formula; system; method; remark; result
H added to a Zn vacancy near the interface of amorphous HfO2 on amorphous InGaZn4O7; 2.2 Å from interface 1 on the amorphous InGaZn4O7 side; HSE06 hybrid DFT; "one site in one model; the passivant doesn't stay bonded at the defect; the defect moves or rebonds away from this site; includes a wider rearrangement of the stack; its depth differs with its charge; this method missed its lab check"; transition level above valence band of amorphous InGaZn4O7 (+2/-1) 1.32 eV
an O vacancy with added 2 H near the interface of amorphous Al2O3 on amorphous InGaZn4O7; 6.4 Å into the amorphous InGaZn4O7 from interface 1; HSE06 hybrid DFT; "one site in one model; the glass itself may hold the carrier; the passivant doesn't stay bonded at the defect; a nearby site is lower; a lower state of another sort isn't counted; includes a wider rearrangement of the stack; this method missed its lab check"; transition level above valence band of amorphous InGaZn4O7 (+4/+2) 1.97 eV